DFT results

Within PBEsol ΔSCF on r²SCAN+rVV10 geometries, a surface Ti atom (bonded to 5 O, and to O of the adsorbate; 1.5 Å below the adsorbate-free surface's top heavy atom) beside the adsorbed product of the step O-H* + Ti(OMe)4 → O-Ti(OMe)3* + MeOH on hydroxylated anatase TiO2(001), with 4.7 terminal OH per nm² (coverage 0.78 per nm²) (remark: its lab check passed, but had no case like this; the real surface's full reconstruction is left out; the product may have lower forms; less sure for a transition metal in a compound) is found to have a core-level Ti 2p3/2 binding-energy shift (relative to the substrate's own line) of -0.10 eV.
A surface Ti atom (bonded to 3 O and H, and to Cl of the adsorbate; 0.6 Å above the adsorbate-free surface's top heavy atom) beside intact adsorbed TaCl5 on TiN(111) slab capped by a complete O plane in place of the next N plane, with one O–H bond per three capping O atoms (coverage 1.08 per nm²) was studied in r²SCAN ΔSCF on r²SCAN+rVV10 geometries (remark: its lab check passed, but had no case like this; an idealized termination; a bond of the surface opens), where its core-level Ti 2p3/2 binding-energy shift (relative to the substrate's own line) equals 1.15 eV, its initial-state part of the Ti 2p3/2 shift (relative to the substrate's own line) equals 1.28 eV and its final-state (screening) part of the Ti 2p3/2 shift (relative to the substrate's own line) equals -0.13 eV.